Computed values

When the reaction Si-H* + CoCp2 → Si-Co(C5H5)* + CpH (ligand exchange on a hydrogen-ended surface) on Si(100)-(2×1), with one H on each dimer atom (1.18 nm² cell) is calculated with HSE06-D3(BJ)//r2SCAN+rVV10 (remark: not checked against measurements), the reactant adsorption energy (negative if bound) is -0.60 eV, the reaction energy for the lowest-energy site found, between separated reactants and separated products is 0.56 eV and the product-complex energy relative to the separated reactants (products adsorbed, not yet desorbed) is 0.28 eV. When gaseous Si(CF3)2⁺ (doublet, rearranged, cation of: bis(trifluoromethyl)silicon) is calculated with ωB97X-D3(BJ), the Hirshfeld charge of the silicon atom is 0.72 e and the Si Hirshfeld spin population is 0.35. We ran r2SCAN with semicore states on an O atom (bonded to 2 In and 2 Zn at 1.92 to 2.53 Å) in amorphous In-Ga-Zn-O (In:Ga:Zn = 4:2:3) (quenched structure 4, no defects) (remark: such values missed their lab check; a learned potential made the glass) and found that its C_Q(¹⁷O) is 3.45 MHz. We ran ωB97M-V//ωB97X-D3(BJ) on Cl atom elimination from SbCl2(SH) upon gas-phase electron capture to leave the SbCl(SH)⁻ anion (remark: not checked against measurements) and found that its thermodynamic threshold (T = 0 K) is 1.43 eV.